{"formula": "antipolar orthorhombic (Pbca) HfO2 with B on 6.25% of the cation sites and compensating vacancies on 1.56% of the O sites", "case": "stress-free, one quasi-random Hf30B2O63 cell", "xc": "r2SCAN+rVV10", "effective number of nearest neighbors of B": 3.0, "mean bond length at B sites [angstrom]": 1.389, "effective number of nearest neighbors of Hf": 6.7, "mean bond length at Hf sites [angstrom]": 2.126, "effective number of nearest neighbors of O": 3.1, "mean bond length at O sites [angstrom]": 2.052}